DFT results

Formula; Method; Remark; Adsorption energy of the adatom attached to the step from the lower terrace, free-atom reference (negative = bound) [eV]
Fe monomer at a close-packed step on Rh(100); RPBE; the same calculation in r2SCAN+rVV10 missed its lab check on metal adatoms; -4.465
Au monomer at a close-packed step on Nb(110); r2SCAN+rVV10; "this method missed its lab check on metal adatoms; the program warned about an electronic state; the slab's magnetism may be an artefact"; -4.885
single Rh atom adsorbed at an A-type, square-microfaceted step of Pd(111); RPBE; "the same calculation in r2SCAN+rVV10 missed its lab check on metal adatoms; the adatom is metastable, as it's lower once it enters or rearranges the surface; the slab's magnetism may be an artefact"; -3.950
single Pd atom adsorbed at an A-type, square-microfaceted step of Cu(111); r2SCAN+rVV10; this method missed its lab check on metal adatoms; -4.486
single Hf adatom at a triangular-microfacet step edge (B step) on the (0001) face of Ti; DFT-PBEsol; "the same calculation in r2SCAN+rVV10 missed its lab check on metal adatoms; the adatom is metastable, as it's lower once it enters or rearranges the surface"; -6.947
single Ti atom adsorbed at an A-type, square-microfaceted step of Ir(111); r2SCAN+rVV10; this method missed its lab check on metal adatoms; -7.752
a single Au adatom at a B step (with a triangular microfacet) of Ru(0001); r2SCAN+rVV10; "this method missed its lab check on metal adatoms; the slab's magnetism may be an artefact"; -4.254
Au monomer at a close-packed step on W(110); r2SCAN+rVV10; "this method missed its lab check on metal adatoms; the slab's magnetism may be an artefact"; -4.550
Hf monomer at a close-packed step on Ta(110); DFT-PBEsol; the same calculation in r2SCAN+rVV10 missed its lab check on metal adatoms; -7.384
a single Sb adatom at an A step (with a square microfacet) of Au(111); r2SCAN+rVV10; not checked against measurements; -3.916
single Ag adatom at a triangular-microfacet step edge (B step) on the (111) face of Al; DFT-PBEsol; the same calculation in r2SCAN+rVV10 missed its lab check on metal adatoms; -3.180
Sb monomer at a close-packed step on V(110); DFT-PBEsol; not checked against measurements; -5.602
single Ag atom adsorbed at an A-type, square-microfaceted step of Hf(0001); r2SCAN+rVV10; "this method missed its lab check on metal adatoms; the program warned about an electronic state; the slab's magnetism may be an artefact"; -3.810
single Cr atom adsorbed at an A-type, square-microfaceted step of Pt(111); DFT-PBEsol; the same calculation in r2SCAN+rVV10 missed its lab check on metal adatoms; -4.886